DFT results

r2SCAN run on PbMg2O4 [R3m] finished: net magnetization = 0.00 μB/atom
r2SCAN+U run on WFeMn₂O₆ [P1, #1] finished: net magnetization = 0.00 μB/atom
r2SCAN+rVV10 run on Sn₃CrP₄ [P3̄, #147] finished: net magnetization = 0.34 μB/atom
optB86b-vdW run on YMgZnAlSe5 [P3m1] finished: net magnetization = 0.00 μB/atom
r2SCAN run on HfGaN [P3m1, #156] finished: net magnetization = 0.00 μB/atom
r2SCAN run on Zn₁₁Nd [Pm3̄m, #221] (remark: 4f moments left out) finished: net magnetization = 0.00 μB/atom
r2SCAN run on Fe₂Zn₃SiS₈ [Pc, #7] finished: net magnetization = 0.00 μB/atom
r2SCAN+rVV10 run on MgC [P4/mmm, #123] finished: net magnetization = 0.00 μB/atom
r2SCAN run on CuCo₂Ge₃ [C2/m, #12] (remark: the magnetic order is undecided) finished: net magnetization = 0.14 μB/atom
r2SCAN run on gamma-Nb4N3 [I4/mmm] finished: net magnetization = 0.00 μB/atom
r2SCAN+rVV10 run on BiPd₂Sr [Pmmn, #59] finished: net magnetization = 0.00 μB/atom
r2SCAN run on Co₉WTi₂ [P3̄m1, #164] finished: net magnetization = 0.54 μB/atom
r2SCAN run on SrTiIrO6 [P312] (remark: the magnetic order is undecided) finished: net magnetization = 0.00 μB/atom
r2SCAN run on Ti2NbTc [Fm-3m] (remark: the magnetic order is undecided) finished: net magnetization = 0.40 μB/atom
r2SCAN run on HfCa₄As₄ [P4̄2₁c, #114] finished: net magnetization = 0.00 μB/atom
r2SCAN run on rock-salt TaN finished: net magnetization = 0.00 μB/atom
r2SCAN+U run on VCrFe₂O₆ [R3, #146] finished: net magnetization = 0.50 μB/atom
r2SCAN+U run on Ni₃GeO₅ [P2₁/c, #14] finished: net magnetization = 0.00 μB/atom
r2SCAN+rVV10 run on TiPb₂O₆ [Pbcn, #60] finished: net magnetization = 0.00 μB/atom
r2SCAN+U run on Mo₂LaO₆ [Pc, #7] finished: net magnetization = 0.00 μB/atom
PBEsol run on Ti₂NiLa₄N₇ [P4₂/mmc, #131] finished: net magnetization = 0.00 μB/atom
HSE06 run on ReGaLaBaO₆ [P4̄3m, #215] finished: net magnetization = 0.15 μB/atom
r2SCAN+U run on ScFe₃O₆ [Cm, #8] finished: net magnetization = 0.00 μB/atom
r2SCAN+rVV10 run on GaCoYTe₅ [P4/nmm, #129] (remark: the magnetic order is undecided) finished: net magnetization = 0.00 μB/atom
r2SCAN+rVV10 run on InAsSe₃ [Pnma, #62] finished: net magnetization = 0.00 μB/atom
r2SCAN run on RuCrSmSrO₆ [P2₁, #4] (remark: 4f moments left out) finished: net magnetization = 0.00 μB/atom
HSE06+D3 run on ErH₆B [Pban, #50] (remark: 4f moments left out) finished: net magnetization = 0.00 μB/atom
r2SCAN run on BeBH₄ [C2/m, #12] finished: net magnetization = 0.00 μB/atom
r2SCAN run on Ta₂Mg₃N₄ [P3̄m1, #164] (remark: the magnetic order is undecided) finished: net magnetization = 0.14 μB/atom
r2SCAN run on BeCO₃ [R3̄c, #167] finished: net magnetization = 0.00 μB/atom
r2SCAN+U run on NiCuLa₂O₅ [P2/c, #13] finished: net magnetization = 0.00 μB/atom
r2SCAN+rVV10 run on SnSrSb₂ [P2₁2₁2₁, #19] finished: net magnetization = 0.00 μB/atom